Simulation summary

crystal  system  method  average displacement of the anions with respect to the cations [Å]  effective charge per anion over the polarisation reversal path [e]
polar orthorhombic ZrO2 (space group 29) with cation-site Sc at 6.25% and compensating O vacancies on 1.56% of the O sublattice  (111) thin film, in-plane biaxial strain 0%, one Zr30Sc2O63 quasirandom supercell, homogeneous ferroelectric switching along the polar/spacer layer-exchange path  r2SCAN+rVV10  0.540  -1.97
ZrO2:(Y,Nb) in the polar Pca2₁ phase, on 6.25% and 6.25% of cation sites respectively  (001) layer under equibiaxial strain of -2%, one Zr28Y2Nb2O64 special quasi-random cell, domain-wall-free polarization reversal through the tetragonal phase  r2SCAN+rVV10  0.605  -2.05